Simulation summary

Sn₅Cd₄GeO₁₆ [P1̄, #2], neutral V_O (site 7 of 8), supercell size: 26 atoms; RS-DDH; theoretical HOMO-LUMO gap: 1.409 eV
PtRh₄Ta₅ [P4/mmm, #123], (110)-oriented surface, 8.0 Å slab; r2SCAN; density of states N(E) averaged over approximately EF ± 0.2 eV: 0.905 states/eV per atom
SnP₂O₆F₂ [P3̄, #147], freestanding sheet, 2 monolayers; rev-vdW-DF2; cleavage energy Ecl: 0.16 J m-2
In2Ga2N3As [P3m1]; r2SCAN; formation energy: -0.18 eV atom⁻¹